DFT results

Hf_Sc in rocksalt scandium mononitride (1/16 substitution) was studied in PET-OMat-S (machine-learned potential), where its energy of substitution equals -0.6 eV. Cu_Co in half-Heusler CoMnSb (F-43m, No. 216) (1/8 substitution) was studied in MACE-MPA-0 (machine-learned potential), where its energy of substitution equals 0.4 eV. Within GGA-PBEsol, Ga substituting for Zn in MgZnSi2O6 (R3) (1 in 4) is found to have an energy of substitution of 1.8 eV. Within PET-OMat-S (machine-learned potential), Sc substituting for Zr in ZrTiSi4 (F222) (1 in 6) is found to have an energy of substitution of 0.4 eV. Within rev-vdW-DF2, I_Te (next to 3 Ge and 3 Sb) in GeBi2Sb2Te7 (P-3m1, No. 164) (1/21 substitution) is found to have an energy of substitution of -0.1 eV. Within MACE-MPA-0 (machine-learned potential), Si substituting for P (site 3 of 4) in TaNb2AsP2 (Cm) (1 in 12) is found to have an energy of substitution of 1.2 eV. Bi substituting for Se in PtSeTe (P3m1) (1 in 9) was studied in PET-MAD-S 1.6 (machine-learned potential), where its energy of substitution equals 0.1 eV. Within GGA-PBE, N substituting for C in Nb2C (P-3m1) (1 in 9) is found to have an energy of substitution of -1.1 eV. Within DFT-LDA, Br substituting for Te (site 3 of 6) in Bi3SbTe6 (Cm) (1 in 18) (remark: doubtful: it includes the strain energy of another functional's geometry) is found to have an energy of substitution of -0.6 eV. Within PET-OMat-S (machine-learned potential), Fe_Co (7-fold site) in nonacobalt octasulfide (I4/mmm, No. 139) (1/18 substitution) is found to have an energy of substitution of 0.0 eV. In_Mo in MoNbSe4 (P-6m2, No. 187) (1/4 substitution) was studied in r²SCAN+D3(BJ), where its energy of substitution equals 3.8 eV. In_Si in zincblende Si0.5Ge0.5 (1/27 substitution) was studied in r2SCAN meta-GGA, where its energy of substitution equals 1.0 eV. Within MACE-MPA-0 (machine-learned potential), S_N (site 1 of 2) in Nb2Li16N8O (R-3, No. 148) (1/8 substitution) is found to have an energy of substitution of 0.0 eV. Within PET-OMat-S (machine-learned potential), Sb substituting for Se in TaNbSe2Te2 (P-6m2) (1 in 8) (remark: doubtful: it includes the strain energy of another functional's geometry) is found to have an energy of substitution of 1.7 eV. Within GGA-PBEsol, C_N in In2NP (R3m, No. 160) (1/7 substitution) is found to have an energy of substitution of 1.9 eV. Se_Te (next to 3 Ag and 1 As) in CuAgAs2Te2 (Pmn2_1, No. 31) (1/8 substitution) was studied in PET-OMat-S (machine-learned potential), where its energy of substitution equals -0.2 eV. Within PET-MAD-S 1.6 (machine-learned potential), Hg substituting for In (site 6 of 6) in In6P5Sb (Pm) (1 in 12) is found to have an energy of substitution of 1.2 eV. Si_Al in AlIn2As2Sb (P3m1, No. 156) (1/4 substitution) was studied in SevenNet-0 (machine-learned potential), where its energy of substitution equals 1.1 eV. Sb_Ta in MoTaSe4 (P-6m2, No. 187) (1/4 substitution) was studied in DFT-LDA (remark: doubtful: it includes the strain energy of another functional's geometry), where its energy of substitution equals 3.8 eV. Ti substituting for Ta (site 3 of 3) in TaNbO5 (P1) (1 in 6) was studied in r2SCAN meta-GGA, where its energy of substitution equals 2.0 eV. Within MACE-MPA-0 (machine-learned potential), Ti_Ta in TaVC2 (R-3m, No. 166) (1/7 substitution) is found to have an energy of substitution of -0.9 eV. Within PBE+D3(BJ), I_Te in trigonal tellurium (1/27 substitution) (remark: doubtful) is found to have an energy of substitution of 0.0 eV. Within GGA-PBEsol, Se_S in PbCaS2 (R-3m, No. 166) (1/14 substitution) is found to have an energy of substitution of 0.2 eV. B_Si (site 2 of 2) in MoSiC2 (P3m1, No. 156) (1/8 substitution) was studied in SCAN (remark: doubtful: it includes the strain energy of another functional's geometry), where its energy of substitution equals 2.0 eV.